- Al(C₂H₅)Br₂ on Al-terminated Al₃Ta(110): r2SCAN+rVV10//rev-vdW-DF2 (remark: the same calculation in rev-vdW-DF2 missed its lab check) ΔE_ads (negative for stable adsorption) -2.28 eV, formation energy ΔEf with respect to solid aluminum and gaseous HBr, CH₄ and H₂ -2.95 eV